- TiHfBa2O6 [P4mm]: r²SCAN bulk modulus B_0 154 GPa
- La2RhSn8 [P4/mmm]: r²SCAN bulk modulus B_0 68 GPa
- OsTb2B6 [Pbam]: r²SCAN bulk modulus B_0 216 GPa
- PrAlH6 [R-3m]: r²SCAN bulk modulus B_0 73 GPa